We ran PBEsol on TiSn3S4Te4 (#160) and found that its formation energy is -0.42 eV per atom.

When PbSnO2 (#99) is calculated with LDA (remark: doubtful: it includes the strain energy of another functional's geometry), the formation energy is -1.43 eV per atom.

We ran PET-OMat-S (machine-learned potential) on MnGeS2 (#47) and found that its formation energy is -0.34 eV per atom.

When HfSnO4 (#115) is calculated with PBE, the formation energy is -2.50 eV per atom.

We ran PBE on La2NiSiTe6 (#123) (remark: doubtful: it includes the strain energy of another functional's geometry) and found that its formation energy is -0.51 eV per atom.

We ran optB88-vdW on HfSn2S5Se (#156) (remark: doubtful: it includes the strain energy of another functional's geometry) and found that its formation energy is -0.86 eV per atom.

We ran PBE+D3 on AgIn (Pm-3m) and found that its formation energy is 0.02 eV per atom.

We ran optB88-vdW on WMoTe4 (#187) and found that its formation energy is -0.07 eV per atom.